Calculated properties

Within HSE, HfTi₃CrN₄ (space group Cm) (remark: doubtful: it includes the strain energy of another functional's geometry) is found to have an energy of mixing from Ti4CrN4 and Hf4CrN4 in the I4/m structure of 22.07 meV/atom.